Computed values

According to PBEsol on HSE06 geometries, In on Ga's site next to interstitial F in wurtzite GaN [P63mc] (charge 0, spin 1/2, about C1 symmetry, nucleus: N with 3 Ga at 1.90 to 1.99 Å and 1 F at 2.19 Å, with the most spin) (remark: this charge is never the stable one) has an isotropic ¹⁴N hyperfine coupling a of 24.9 MHz, an axial ¹⁴N hyperfine coupling b (A∥ = a + 2b) of 35.4 MHz, a quadrupole coupling eQVzz/h of ¹⁴N of 3.49 MHz and a net spin on the atom (in its Voronoi cell) of 0.750 electrons.

At the DD-PBE0 on HSE06 geometries level, the C-vacancy pair (C_N–v_B) in zinc-blende BN (charge -1, spin 1/2, about Cs symmetry, nucleus: N with 3 B at 1.48 to 1.50 Å, 2.76 Å from the atom with the most spin) shows an isotropic ¹⁴N hyperfine coupling a of -12.4 MHz, an axial ¹⁴N hyperfine coupling b (A∥ = a + 2b) of -2.88 MHz, a quadrupole coupling eQVzz/h of ¹⁴N of -2.45 MHz and a net spin on the atom (in its Voronoi cell) of -0.046 electrons.

According to r2SCAN on HSE06 geometries, Mg on Si's site next to P on Si's site in beta-Si3N4 [P63/m] (charge 0, spin 1/2, about C1 symmetry, nucleus: N with 2 Si at 1.74 Å and 1 Mg at 2.00 Å, with the most spin) (remark: in a test radical the isotropic part was over 25% off the all-electron value) has an isotropic ¹⁴N hyperfine coupling a of 43.0 MHz and an axial ¹⁴N hyperfine coupling b (A∥ = a + 2b) of 33.9 MHz.

At the r2SCAN on HSE06 geometries level, the B-Mg pair (B_Al–Mg_Al) in AlN (charge 0, spin 1/2, about Cs symmetry, nucleus: N with 3 Al at 1.89 to 1.90 Å, with the most spin) (remark: in a test radical the isotropic part was over 25% off the all-electron value) shows an isotropic ¹⁴N hyperfine coupling a of 47.7 MHz and an axial ¹⁴N hyperfine coupling b (A∥ = a + 2b) of 36.7 MHz.